Computed values

r2SCAN+D4 gives the (100) surface plane of Rb2HOBr [P21/m, No. 11] (13.1 Å thick layer) (remark: doubtful: it includes the strain energy of another functional's geometry) a surface energy γ of 0.22 J m⁻². PBEsol predicts that the (010) surface of RaMg2S3 [Immm] (13.0 Å film) has a surface energy γ of 0.49 J m⁻². HSE06 gives the (001) surface plane of CrGe2 [Pnma, No. 62] (8.2 Å thick layer) a density of states within about 0.2 eV of the Fermi energy of 0.320 states/eV per atom, a spin polarisation of the electronic states near the Fermi level of 10.75 % and a maximum atom-resolved spin moment of 3.533 μ_B. PBEsol gives In3Sc6Cd2Mg [C2/m, No. 12] (remark: doubtful: the cell and its end members may not have kept one structure) a mixing energy relative to MgSc2In and CdSc2In in the P4/mmm structure of 0.767 meV per atom. AM05 gives Sn substituting for Si in Mg2Si [Pnma] (1 in 16) (remark: doubtful: it includes the strain energy of another functional's geometry) a ΔE_sub of 0.01 eV. r2SCAN gives the (010) surface of Au2Cu13 [P-1] (10.8 Å film) an electron work function of 4.58 eV. r2SCAN gives a neutral Sn-on-Cl antisite in rubidium tin trichloride [R-3, No. 148] (30-site supercell) a net magnetic moment of the simulation cell (spin only) of 1 μ_B and a maximum atom-resolved spin moment of 0.316 μ_B. LAK predicts that La2MgSi2 [P4/mbm, No. 127] has a density of states within about 0.4 eV of the Fermi energy of 0.314 states/eV per atom. GAM predicts that the (11-20) surface plane of In2Zn2Mg2Sr [R-3m, No. 166] (4.6 Å thick layer) has a theoretical band gap of 0.00 eV. PET-MAD-S 1.6 (machine-learned potential) gives a neutral Mo-site vacancy (site 2 of 3) in CrMo3Ta2C6 [P3m1, No. 156] (48-atom supercell, referenced to the pure elements) an energy of formation of 5.39 eV. PET-MAD-S 1.6 (machine-learned potential) predicts that Sc6Ge2N [Fm-3m] has a bulk modulus of 90 GPa. r2SCAN predicts that the (110) surface plane of Heusler InPd2Gd (9.5 Å thick layer) (remark: doubtful: it includes the strain energy of another functional's geometry) has a surface energy γ of 0.93 J m⁻². PBEsol predicts that a neutral N-site vacancy (next to 6 Nb) in WNb5C2N4 [Imm2, No. 44] (24-site supercell) has a density of states within about 0.4 eV of the Fermi energy of 0.296 states/eV per atom. PBEsol predicts that the (110) surface plane of In2KClBr2 [I4/mmm, No. 139] (9.6 Å thick layer) has a surface energy γ of 0.10 J m⁻². r2SCAN predicts that the (001) surface plane of vanadium monoxide [P4/nmm, No. 129] (4.5 Å thick layer) has an electron work function of 3.39 eV. LDA gives the (0001) surface plane of GaZn2Rh [P63/mmc, No. 194] (11.9 Å thick layer) a density of states within about 0.2 eV of the Fermi energy of 0.474 states/eV per atom. r2SCAN gives the (100) surface plane of RuWV [P4/nmm, No. 129] (7.6 Å thick layer) a mean nearest-neighbour (NN) spacing of 2.470 angstrom, a height difference between the highest and lowest nuclei in the film of 5.938 angstrom and a separation of the closest pair of atoms of 2.293 angstrom. r2SCAN predicts that Fe4TiSi3 [P4/mmm] has an a-axis lattice constant of 3.924 angstrom and a cell parameter along the c axis of 5.552 angstrom. r2SCAN gives the (11-20) surface plane of VLa2MgO6 [R-3, No. 148] (8.3 Å thick layer) a magnetization M of 0.10 μB/atom. HSE06 predicts that the (110) surface plane of Al3Ti2 [P4/m, No. 83] (4.4 Å thick layer) has a theoretical band gap of 0.00 eV. PET-MAD-S 1.6 (machine-learned potential) predicts that Cs substituting for Ra in SnHfSrRaO6 [F-43m, No. 216] (1 of 4 replaced) has a ΔE_sub of 3.27 eV. SevenNet-l3i5 (machine-learned potential) gives ordered Sn0.5GeSi0.5Pb [Cm, No. 8] (remark: doubtful: it relaxed to a cell whose proportions differ from the given one's by over 8%) a polycrystalline transverse sound velocity of 1.299 km s⁻¹ and a θD from elastic constants of 139.6 K. PBEsol predicts that ZrSeS [Imma, No. 74] has a Hill-averaged shear modulus GH of 25.45 GPa, a Young's modulus (Voigt–Reuss–Hill average) of 62.96 GPa, a mixing energy relative to ZrS2 and ZrSe2 in the Fd-3m structure of 0.363 meV per atom, a Hill-averaged Poisson ratio of 0.237, a polycrystalline longitudinal sound velocity of 3.959 km s⁻¹ and a polycrystalline transverse sound velocity of 2.324 km s⁻¹. SevenNet-0 (machine-learned potential) predicts that Mg4AgGa5 [P4/mmm] has a formation energy per atom of -0.11 eV atom⁻¹.